First-principles data

Within SevenNet-l3i5 (machine-learned potential), CaSnSe₂ (P4/mmm) is found to have a C44 of 15.22 GPa, a VRH Poisson's ratio of 0.282, a longitudinal acoustic velocity (polycrystalline average) of 3.920 km/s, a transverse elastic wave velocity in the polycrystal of 2.159 km/s and a Debye temperature from elastic constants of 238.0 K.

KTlBa₂Br₆ (R3) was studied in PET-MAD-S 1.6 (machine-learned potential), where its C44 equals 5.48 GPa, its VRH Poisson's ratio equals 0.388, its longitudinal acoustic velocity (polycrystalline average) equals 2.340 km/s, its transverse elastic wave velocity in the polycrystal equals 1.001 km/s and its Debye temperature from elastic constants equals 96.35 K.

Zr₂Tl (I4/mmm) was studied in PBEsol, where its C44 equals 62.27 GPa.

Within PET-OMat-S (machine-learned potential), Cd₃Hg₂S₃Se₂ (R3m) is found to have a C44 of 14.31 GPa, a VRH Poisson's ratio of 0.345, a longitudinal acoustic velocity (polycrystalline average) of 3.450 km/s, a transverse elastic wave velocity in the polycrystal of 1.676 km/s and a Debye temperature from elastic constants of 184.7 K.

Zn2GeSiSb4 (I-4) was studied in MACE-MPA-0 (machine-learned potential), where its C44 equals 24.49 GPa, its highest zone-center phonon frequency of the computed cell equals 301.6 cm-1, its VRH Poisson's ratio equals 0.342, its longitudinal acoustic velocity (polycrystalline average) equals 3.735 km/s, its transverse elastic wave velocity in the polycrystal equals 1.830 km/s and its Debye temperature from elastic constants equals 199.4 K.

Ru5Pt (P-6m2) was studied in MACE-MPA-0 (machine-learned potential), where its C44 equals 139.6 GPa, its VRH Poisson's ratio equals 0.271, its longitudinal acoustic velocity (polycrystalline average) equals 6.365 km/s, its transverse elastic wave velocity in the polycrystal equals 3.568 km/s and its Debye temperature from elastic constants equals 488.9 K.

Sr₂PtCu (R3m) was studied in MACE-MPA-0 (machine-learned potential), where its C44 equals 6.86 GPa, its VRH Poisson's ratio equals 0.284, its longitudinal acoustic velocity (polycrystalline average) equals 2.569 km/s, its transverse elastic wave velocity in the polycrystal equals 1.411 km/s and its Debye temperature from elastic constants equals 146.8 K.

CoSnSi (F-43m) was studied in LDA, where its C44 equals 39.12 GPa, its VRH Poisson's ratio equals 0.353, its longitudinal acoustic velocity (polycrystalline average) equals 5.146 km/s, its transverse elastic wave velocity in the polycrystal equals 2.455 km/s and its Debye temperature from elastic constants equals 330.5 K.

Pb₆SiO₈ (F-43m) was studied in PBEsol, where its C44 equals 27.51 GPa, its median optical excitation energy equals 5.127 eV, its VRH Poisson's ratio equals 0.252, its longitudinal acoustic velocity (polycrystalline average) equals 2.875 km/s, its transverse elastic wave velocity in the polycrystal equals 1.655 km/s and its Debye temperature from elastic constants equals 202.6 K.

Within PET-OMat-S+D3(BJ) (machine-learned potential), RbSnSb (R3m) is found to have a C44 of 15.04 GPa, a VRH Poisson's ratio of 0.233, a longitudinal acoustic velocity (polycrystalline average) of 3.052 km/s, a transverse elastic wave velocity in the polycrystal of 1.802 km/s and a Debye temperature from elastic constants of 176.1 K.

Within LDA, InGa₂AlSb₄ (P3m1) is found to have a C44 of 23.30 GPa, a VRH Poisson's ratio of 0.270, a Vickers hardness (empirical model) of 4.267 GPa, a longitudinal acoustic velocity (polycrystalline average) of 4.065 km/s, a transverse elastic wave velocity in the polycrystal of 2.282 km/s and a Debye temperature from elastic constants of 245.0 K.

Within SevenNet-l3i5 (machine-learned potential), BeHgCd₂S₄ (R3m) is found to have a C44 of 13.16 GPa, a VRH Poisson's ratio of 0.438, a longitudinal acoustic velocity (polycrystalline average) of 3.630 km/s, a transverse elastic wave velocity in the polycrystal of 1.204 km/s and a Debye temperature from elastic constants of 142.7 K.

ordered Hf₀.₅Zr₁.₅Au (P4mm) was studied in PET-OMat-S (machine-learned potential), where its C44 equals 69.53 GPa, its VRH Poisson's ratio equals 0.331, its longitudinal acoustic velocity (polycrystalline average) equals 3.967 km/s, its transverse elastic wave velocity in the polycrystal equals 1.992 km/s and its Debye temperature from elastic constants equals 240.7 K.

Within PET-MAD-S 1.6 (machine-learned potential), InAl5P4Bi2 (P3m1) is found to have a C44 of 24.89 GPa, a VRH Poisson's ratio of 0.311, a longitudinal acoustic velocity (polycrystalline average) of 4.718 km/s, a transverse elastic wave velocity in the polycrystal of 2.473 km/s and a Debye temperature from elastic constants of 283.1 K.

Ta2VFe3 (R-3m) was studied in PET-OMat-S (machine-learned potential), where its C44 equals 64.18 GPa, its VRH Poisson's ratio equals 0.314, its longitudinal acoustic velocity (polycrystalline average) equals 4.876 km/s, its transverse elastic wave velocity in the polycrystal equals 2.538 km/s and its Debye temperature from elastic constants equals 356.5 K.

Ba₂Cr₂OSe₂F₂ (I4/mmm) was studied in SevenNet-l3i5 (machine-learned potential) (remark: not the ground state), where its C44 equals 21.41 GPa, its VRH Poisson's ratio equals 0.347, its longitudinal acoustic velocity (polycrystalline average) equals 4.519 km/s, its transverse elastic wave velocity in the polycrystal equals 2.188 km/s and its Debye temperature from elastic constants equals 268.4 K.